XeF2 adsorbed on bare W(110), coverage 0.88 per nm², reacted: split into Xe (on W) and 2 × F (on W), 2 Xe-F bonds opened / r²SCAN+rVV10 / nonlocal dispersion term of the adsorption energy: -0.34 eV
F2 adsorbed on TiN(111) with a full monolayer of NH at the next N lattice sites, coverage 1.08 per nm², reacted: split into 2 × F (on Ti), 1 F-F bond opened / r²SCAN+rVV10 (remark: an idealized termination) / nonlocal dispersion term of the adsorption energy: 0.01 eV